We ran r²SCAN+rVV10 on C$_5$H$_4$O$_4$N$_2$ in P2$_1$ and found that its d$_{NN}$(H–O) is 1.00 Å, its d$_{NN}$(C–H) is 1.08 Å, its d$_{NN}$(O–N) is 1.23 Å, its d$_{NN}$(C–N) is 1.29 Å and its d$_{NN}$(C–O) is 1.35 Å.
We ran r2SCAN meta-GGA on ZrPd$_5$ in C2/m and found that its minimum Pd–Pd interatomic distance is 2.79 Å and its d$_{NN}$(Zr–Pd) is 2.80 Å.
We ran r2SCAN meta-GGA on BaSn$_2$ in P$\bar{3}$m1 and found that its minimum Sn–Sn interatomic distance is 2.95 Å and its d$_{NN}$(Ba–Sn) is 3.52 Å.
We ran r²SCAN+rVV10 on C13H16BNO2 in C2/c and found that its d$_{NN}$(C–H) is 1.08 Å, its d$_{NN}$(C–N) is 1.17 Å, its d$_{NN}$(B–O) is 1.37 Å, its minimum C–C interatomic distance is 1.38 Å and its d$_{NN}$(C–O) is 1.47 Å.
When La$_3$AsTe$_2$ in Immm is calculated with r²SCAN+rVV10, the d$_{NN}$(La–As) is 3.02 Å and the d$_{NN}$(La–Te) is 3.20 Å.
We ran r2SCAN meta-GGA on TiPdCuAu in I-4m2 and found that its d$_{NN}$(Cu–Au) is 2.68 Å and its d$_{NN}$(Ti–Pd) is 2.68 Å.
We ran r2SCAN meta-GGA on Y$_4$Rh$_3$Ag in P4/mmm and found that its d$_{NN}$(Y–Rh) is 2.93 Å and its d$_{NN}$(Y–Ag) is 3.15 Å.
We ran r2SCAN meta-GGA on Y6Pt2Se3S in C2/m and found that its d$_{NN}$(Y–Pt) is 2.79 Å, its d$_{NN}$(Y–S) is 2.86 Å and its d$_{NN}$(Y–Se) is 2.92 Å.
When MgZrP in P4/nmm is calculated with r2SCAN meta-GGA, the d$_{NN}$(Mg–P) is 2.56 Å and the d$_{NN}$(Zr–P) is 2.78 Å.
We ran r2SCAN meta-GGA on BaSnGeO5 in C2/c and found that its d$_{NN}$(Ge–O) is 1.77 Å, its d$_{NN}$(Sn–O) is 1.97 Å and its d$_{NN}$(Ba–O) is 2.58 Å.
When ZrTiNi4 in F-43m is calculated with r2SCAN meta-GGA, the minimum Ni–Ni interatomic distance is 2.39 Å, the d$_{NN}$(Ti–Ni) is 2.81 Å and the d$_{NN}$(Zr–Ni) is 2.81 Å.
We ran r2SCAN meta-GGA on AcRhSbO$_6$ in P$\bar{3}$1c and found that its d$_{NN}$(Rh–O) is 2.00 Å, its d$_{NN}$(Sb–O) is 2.00 Å and its d$_{NN}$(Ac–O) is 2.53 Å.
We ran r2SCAN meta-GGA on W$_2$Rh$_3$Ir$_3$ in Amm2 and found that its minimum Ir–Ir interatomic distance is 2.69 Å and its d$_{NN}$(W–Rh) is 2.69 Å.
We ran r2SCAN meta-GGA on Sc$_2$Mo$_4$Al$_3$C$_3$ in C2/c and found that its d$_{NN}$(Mo–C) is 2.06 Å, its d$_{NN}$(Sc–C) is 2.34 Å and its minimum Al–Al interatomic distance is 2.70 Å.
When Cs$_2$TeS$_2$ in Cmc2$_1$ is calculated with r²SCAN+rVV10, the d$_{NN}$(Te–S) is 2.42 Å and the d$_{NN}$(Cs–S) is 3.50 Å.
When LiTl$_2$LaCl$_6$ in P2$_1$/c is calculated with r²SCAN+rVV10, the d$_{NN}$(Li–Cl) is 2.55 Å, the d$_{NN}$(La–Cl) is 2.77 Å and the d$_{NN}$(Tl–Cl) is 3.18 Å.